First-principles data

O at the Σ3 (112)[1-10] symmetric tilt grain boundary in fcc Al (1.28 solute atoms per nm²) was studied in DFT (PBEsol) (remark: the same calculation in r2SCAN missed its lab check), where its ΔE_seg of the lowest-energy segregation site vs. the most stable bulk Al site (negative = favourable) equals -0.12 eV.